First-principles data

We ran DFT-HSE06 on AlIr2Mg3Y3 (P31m, trigonal) and found that its density of states within about 0.4 eV of the Fermi level is 0.497 states/eV per atom.
We ran HSE03 on W incorporated on the Zr sublattice in N4Y3Zr2 (P-3m1, trigonal) (sublattice concentration 1/8) and found that its density of states within about 0.4 eV of the Fermi level is 0.319 states/eV per atom.
We ran rMS-RPBEl on a neutral Mg vacancy in MgZr3Rh4 (R-3m) (32-atom cell) and found that its density of states within about 0.4 eV of the Fermi level is 0.695 states/eV per atom.
We ran r2SCAN+SOC on Hf3Ir12V (P4/mmm, tetragonal) and found that its density of states within about 0.4 eV of the Fermi level is 0.620 states/eV per atom.